SiN3Cl (P21/m) by HSE → calculated minimum direct band gap 3.115 eV
rhombohedral K2LiP (R3m) by PET-OMat-S (machine-learned potential) (remark: doubtful: it relaxed to a cell whose proportions differ from the given one's by over 8%; without LO-TO splitting) → highest Γ-point phonon frequency 301 cm^-1
rhombohedral Li2TaBiO6 (R3) by HSE → calculated minimum direct band gap 3.255 eV
Ba3Sb2O8 (R-3m), +1.2% biaxial strain in the (0001) plane by r2SCAN+rVV10 → strain energy 1.670 meV per atom, ⟨σ_∥⟩ (tension positive) 1.265 GPa
monoclinic InAlBP3 (Cm) by GGA-PBEsol → lowest optical phonon frequency at Γ (imaginary shown as negative) 87.57 cm^-1, direction-averaged lattice contribution to the thermal conductivity at 300 K 27.50 W/(m K), κ_l,avg (300 K, no isotope scattering) 27.66 W/(m K)
trigonal MgCrTeO6 (P312) by r²SCAN → net magnetization 0.22 μ_B/atom
AgSb3 (P4/mmm), on the lattice of AgIn3 by GGA-PBEsol → average distance from each atom to its closest neighbor 3.037 Å, ⟨d⟩ from the Sb site to its 12 NNs 3.215 Å
monoclinic BeCd3SeTe3 (Cm) by vdW-DF3-opt1 → formation enthalpy -0.37 eV atom⁻¹
tetragonal Ga7PAs6 (I-4m2) by GGA-PBEsol → m_e* 0.04 m_e
1T-hafnium diselenide (P-3m1) by rVV10 → direction-averaged lattice contribution to the thermal conductivity at 300 K 6.261 W/(m K), 300 K lattice thermal conductivity (LTC) transverse to the c axis 8.395 W/(m K), lattice thermal conductivity in the c direction at 300 K 1.994 W/(m K), κ_l,avg (300 K, no isotope scattering) 6.312 W/(m K)
trigonal Mo3SnS7Te (P3m1), uniaxially strained by +1% along [1-100], zero transverse strain by rVV10 → DOS within ~0.4 eV of E_F 0.120 states/eV per atom, strain energy 1.056 meV per atom, uniaxial stress σ (positive in tension) 1.639 GPa
orthorhombic BaGeF4 (Amm2) by SG4 → average volume per atom 18.0 Å3/atom
ScAl2N3 (Cmc21) by r²SCAN → formation enthalpy -1.68 eV atom⁻¹
rhombohedral InBNAs (R3m), shear strain of +4.5% between the [1-100] and [0001] directions by PET-OMat-S (machine-learned potential) → strain energy 3.774 meV per atom, shearing stress 1.863 GPa
tetragonal AgLa2Y (I-4m2) by r²SCAN → ρ_0λ along c 16.96 10⁻¹⁶ Ω m²
ottemannite (tin sesquisulfide), [010] axis strained uniaxially by +0.5% by PBEsol0 (remark: without LO-TO splitting) → highest Γ-point phonon frequency 334 cm^-1